r2SCAN+rVV10 predicts that LaCuSe2 (space group P21/c) (at 300 K) has a median free path (heat carriers) of 4.8 nm, a median speed (heat carriers) of 1.7 km/s and a median lifetime (heat carriers) of 2.5 ps.